Simulation summary

Q: What does r²SCAN+D3(BJ) give for a sheet of AlOCl (space group Pmmn) (1L nanosheet)?
A: The ionization potential (IP) is 8.22 eV.

Task: estimate the SevenNet-l3i5 (machine-learned potential) result for Ga2AlPAs2(11-20) (space group P3m1) (4.0-Å-thick slab).
Answer: specific surface energy 0.53 J/m^2

Q: What does GGA-PBEsol give for the Sb_Co defect in CoSe (space group P-3m1) (site fraction 1/18) (remark: doubtful)?
A: The net μ_spin per cell is 1.416 μB.

Q: What does GGA-PBEsol give for Ni2Cu3(0 0 1) (space group C2/m) (12.0-Å-thick slab)?
A: The vacuum work function is 4.61 eV.

Q: What does MACE-MPA-0 (machine-learned potential) give for the (110) surface of L10 MnGa (space group P4/mmm) (7.6 Å film)?
A: The specific surface energy is 1.29 J/m^2.

Q: What does HSE03 give for BiBr3 (space group P-31m)?
A: The theoretical direct gap E_g,dir is 3.148 eV.

Task: estimate the PBE+D3(BJ) result for the V_Mo^0 defect (next to 3 S and 3 Se) in ordered Mo0.5W0.5SSe (space group P3m1) (supercell of 36 atoms) (remark: doubtful).
Answer: net μ_spin per cell 0.235 μB and largest atomic spin magnetic moment 0.083 μB

Task: estimate the r²SCAN result for the (010) surface of HfWO4 (space group Pmmm) (17.1 Å film).
Answer: vacuum work function 3.25 eV